beta-gallium oxide [No. 12], C_O defect, charge +4, at a 4-fold site of Ga and a 3-fold site of O, C1 symmetry | PBEsol at r2SCAN's lattice (remark: further local modes may be missing) | mean distance from C to 3 O neighbours (for the defect's C, 80-site cell, one k-point) 1.294 Å
alpha-Al2O3 [R-3c], C on Al's site next to Hf on Al's site, charge +2, C3 symmetry | HSE06 at r2SCAN's lattice | mean distance from C to 3 O neighbours (for the defect's C) 1.291 Å
quartz (silica) [No. 154], Ge_Si–C_Si center, charge +1, C1 symmetry | PBEsol at r2SCAN's lattice | mean distance from C to 3 O neighbours (for the defect's C) 1.287 Å
baddeleyite-type hafnium oxide, In_Hf–C_O center, charge +3, at a 3-fold site of O, C1 symmetry | r²SCAN (remark: the structure may be metastable in r2SCAN) | mean distance from C to 3 O neighbours (for the defect's C) 1.421 Å | net spin moment 0 μB